Calculated properties

Q: What does r²SCAN+rVV10 give for Mg dopant on the Al sublattice at the (11-20)-plane 180° domain wall in wurtzite AlN (inversion domain boundary of armchair type, q = -1, areal defect density 1/(107 Å²))?
A: The minimum Mg bond length at the lowest-energy domain-wall site is 2.02 Å, the net atomic charge of Mg from Bader analysis, most stable site at the DW is 1.69 e, the d_min(Mg) in the preferred domain is 2.02 Å and the net Bader charge of Mg in the lower-energy domain is 1.69 e.

Q: What does r²SCAN+rVV10 give for Mg substituting for Ga paired with O substituting for N at the 180° domain wall on (10-10) in wurtzite GaN (m-plane IDB*, defect in the 0 charge state at (0.333, 0.667, 0) + (0.333, 0.667, -0.5), nonpolar parent setting, areal density 1/(99 Å²))?
A: The minimum Mg bond length at the lowest-energy domain-wall site is 2.01 Å, the net atomic charge of Mg from Bader analysis, most stable site at the DW is 1.70 e, the minimum O bond length at the lowest-energy domain-wall site is 1.98 Å, the net atomic charge of O from Bader analysis, most stable site at the DW is -1.42 e, the d_min(Mg) in the preferred domain is 2.01 Å and the net Bader charge of Mg in the lower-energy domain is 1.70 e.